{"compound": "RuSn2", "space_group": "No. 140", "system": "Pd atom occupying a Ru lattice site, 1 out of 8", "method": "hybrid DFT (HSE06)", "remark": "doubtful: it includes the strain energy of another functional's geometry", "substitution energy [eV]": -1.06}
{"compound": "Ag2HgGeSe3Te", "space_group": "No. 8", "system": "Cu atom occupying an Ag lattice site, 1 out of 8", "method": "DFT (PBEsol)", "substitution energy [eV]": -0.16}
{"compound": "BaYCuTe3", "space_group": "No. 63", "system": "As atom occupying a Te lattice site (6-fold site), 1 out of 18", "method": "WC", "remark": "doubtful: it includes the strain energy of another functional's geometry", "substitution energy [eV]": 1.20}
{"compound": "Cs3MoO3F3", "space_group": "No. 146", "system": "W atom occupying a Mo lattice site, 1 out of 4", "method": "hybrid DFT (HSE06)", "remark": "doubtful: two programs disagree under PBEsol", "substitution energy [eV]": -0.85}
{"compound": "ZrPS", "space_group": "No. 12", "system": "Te atom occupying a S lattice site, 1 out of 10", "method": "hybrid DFT (HSE06)", "remark": "doubtful: it includes the strain energy of another functional's geometry", "substitution energy [eV]": 1.95}
{"compound": "MgCd2Se3", "space_group": "No. 1", "system": "Bi atom occupying a Se lattice site (site 1 of 6), 1 out of 12", "method": "SevenNet-0+D3(BJ) (machine-learned potential)", "substitution energy [eV]": 2.24}
{"compound": "Sr3BeN2O", "space_group": "No. 123", "system": "Li atom occupying a Be lattice site, 1 out of 4", "method": "r²SCAN+rVV10", "substitution energy [eV]": 2.92}
{"compound": "Pt5Se6Te4", "space_group": "P3m1", "system": "Cl substituting for Se (site 4 of 6), 1 in 18", "method": "PET-OMAD-S (machine-learned potential)", "remark": "doubtful: it includes the strain energy of another functional's geometry", "substitution energy [eV]": 0.48}
{"compound": "In3Ga3As4Sb2", "space_group": "No. 25", "system": "Si atom occupying a Sb lattice site (next to 4 In), 1 out of 4", "method": "MS-PBEl", "remark": "doubtful: it includes the strain energy of another functional's geometry", "substitution energy [eV]": 0.96}
{"compound": "HfTi4N5", "space_group": "I4/mmm", "system": "Zr substituting for Hf, 1 in 5", "method": "TM", "remark": "doubtful: it includes the strain energy of another functional's geometry", "substitution energy [eV]": 0.27}
{"compound": "HPb2PF10", "space_group": "No. 2", "system": "Ge atom occupying a Pb lattice site, 1 out of 4", "method": "hybrid DFT (HSE06)", "remark": "doubtful: it includes the strain energy of another functional's geometry", "substitution energy [eV]": 1.18}
{"compound": "La4GaSn3", "space_group": "No. 25", "system": "Si atom occupying a Ga lattice site, 1 out of 4", "method": "DFT-LDA", "remark": "doubtful: it includes the strain energy of another functional's geometry", "substitution energy [eV]": -0.11}